DFT-r2SCAN predicts that a Ti2Co2Ir2GaAl(101) slab (P-4m2) (2 Co termination above GaAl) has a work function φ of 3.66 eV.
DFT-r2SCAN gives the (001) surface of Sr2MnReO6 (P21/c) (ending in Sr2O2 over 2 O) a work function φ of 1.64 eV.
DFT-r2SCAN gives a MoGa4(211) slab (Im-3m) (MoGa2 termination above 2 Ga) a work function φ of 4.09 eV.
DFT-r2SCAN gives an Y2Rh2In(011) slab (Immm) (Y termination above Rh) a work function φ of 3.25 eV.